Calculated properties

Ba5CoMn3O11 (R3m) by DFT-r2SCAN (remark: the magnetic order is undecided) => net moment 0.00 μB per atom
Ag4CeMg4Ni (P4/m, #83) by DFT-r2SCAN => net moment 0.15 μB per atom